DFT results

| compound | space group | case | functional | remark | result |
|---|---|---|---|---|---|
| cubic Si3As4 | P-43m | sulfur incorporated on the arsenic sublattice (S_As), 1 in 16 | PBE+D3 | doubtful: it includes the strain energy of another functional's geometry | substitution energy E_sub -0.03 eV |
| rhombohedral Ga2NP | R3m | (11-20) slab, 5.3 Å film | LDA | doubtful: it includes the strain energy of another functional's geometry | γ_surf 0.93 J/m² |